optB86b-vdW on r2SCAN geometries run on TaN (No. 187), rhodium at the nitrogen position, rich limits set by the pure elements or spontaneous vacancies, ignoring other compounds (remark: not checked against measurements) finished: dissolution energy of Rh from bulk Rh (Ta-rich) = 6.81 eV, dissolution energy of Rh from bulk Rh (N-rich) = 9.48 eV
r2SCAN meta-GGA run on WN (No. 221), cadmium at the nitrogen position, rich limits set by the pure elements or spontaneous vacancies, ignoring other compounds (remark: not checked against measurements) finished: dissolution energy of Cd from bulk Cd (W-rich) = 4.64 eV, dissolution energy of Cd from bulk Cd (N-rich) = 5.60 eV
PBEsol on r2SCAN geometries run on MoC (P-6m2), interstitial Pd (remark: not checked against measurements; it pushes an atom of C off its site) finished: E_sol(Pd) vs. bulk Pd = 9.31 eV
PBEsol on r2SCAN geometries run on NbN (P-6m2), Pt on Nb's site, rich limits set by the pure elements or spontaneous vacancies, ignoring other compounds (remark: not checked against measurements) finished: dissolution energy of Pt from bulk Pt (Nb-rich) = 4.55 eV, dissolution energy of Pt from bulk Pt (N-rich) = 1.89 eV
RPBE on rescaled r2SCAN geometries run on MoSi2 (No. 139), fluorine interstitial, most stable site, F taken from HF with release of H2 (remark: not checked against measurements) finished: energy of solution ΔE_sol (ZPE not included) = 5.45 eV, ΔE_sol (with r2SCAN ZPE correction) = 5.42 eV
PBEsol on r2SCAN geometries run on VN (No. 187), beryllium at the nitrogen position (remark: not checked against measurements; a structure wasn't relaxed in its final electronic state) finished: heat of solution of beryllium (references: bulk Be, N2) = 6.69 eV
r2SCAN meta-GGA run on NiSi2 (Fm-3m), Au on Si's site, rich limits set by the pure elements or spontaneous vacancies, ignoring other compounds (remark: not checked against measurements) finished: dissolution energy of Au from bulk Au (Ni-rich) = -0.22 eV, dissolution energy of Au from bulk Au (Si-rich) = -0.05 eV
r2SCAN meta-GGA run on an extra Sc atom in porous organosilicate glass (SiCOH) with two methyl groups to three Si, charge +1, Fermi level at mid-gap, mean over cells' lowest sites (remark: not checked against measurements; the glass is a bond-switching model) finished: E_sol vs. bulk Sc = -0.48 eV, insertion energy relative to an isolated Sc atom = -4.49 eV
RPBE on r2SCAN geometries run on HfB2 (P6/mmm), interstitial Zn (remark: not checked against measurements; may not be converged with the cell's size; it pushes an atom of B off its site) finished: E_sol(Zn) vs. bulk Zn = 8.27 eV
r2SCAN meta-GGA run on TiTaN2 (No. 141), silicon at the titanium position, an ordered alloy (remark: not checked against measurements) finished: heat of solution of silicon (references: bulk Si and bulk Ti) = 3.62 eV
PBEsol on rescaled r2SCAN geometries run on RhSi (No. 62), Cl bound to the Si vacancy, Cl next to 6 Rh and 2 Si, including the vacancy's formation, Cl taken from Cl2 gas, removed Si referred to the pure element (remark: not checked against measurements) finished: energy of solution ΔE_sol (ZPE not included) = 3.13 eV, ΔE_sol (with r2SCAN ZPE correction) = 3.16 eV
RPBE on r2SCAN geometries run on TiB2 (P6/mmm), Be on B's site, rich limits set by the pure elements or spontaneous vacancies, ignoring other compounds (remark: not checked against measurements; may not be converged with the cell's size) finished: dissolution energy of Be from bulk Be (Ti-rich) = -0.30 eV, dissolution energy of Be from bulk Be (B-rich) = 1.25 eV